Computed values

## N_O in a-InGaZnO4, O site, originally CN = 3 with r(O–Ga) = 1.85, 1.86 Å and r(O–Zn) = 2.11 Å
HSE06 results
remark: a learned potential made the glass; not checked against measurements, and a related check on crystals missed; a single hole may be bound too weakly; one site in one model; includes a lasting rearrangement of the glass
donor ionization energy (0/+1): 0.63 eV
(0/+1) thermodynamic transition level above the valence band edge: 1.75 eV